Simulation summary

Si-Si bond oxidation by peracetic acid in water (Si cluster model SiH2(OH)-SiH2OH), 3 further explicit waters, etchant at 1 mol/L, multistep oxidation / ωB97M-V/SMD//B3LYP-D4 (remark: this method missed its lab check; the change with temperature is unreliable) / largest free energy barrier at 80 °C measured from the reactants or any preceding minimum 85.2 kJ/mol / log10(k_Eyring/s⁻¹) per bond at 80 °C with 1 mol/L etchant 0.3
a-Si3N4 surface at coverages of 4.3 nm⁻² for NH2 and 4.3 nm⁻² for NH, C atom (in C9H10O2Ru; bonded to O and Ru) of reacted RuCpEt(CO)2 (inserted into a surface Si-N bond), coverage 0.86 per nm² / HSE06 ΔSCF on r2SCAN+rVV10 geometries (remark: not checked against measurements; one small patch, and a learned potential made the glass; the surface is metastable, as it has a lower form; other products may be lower) / core-level C 1s binding-energy shift (relative to C bonded to O and Ru in gaseous RuCpEt(CO)2) -2.67 eV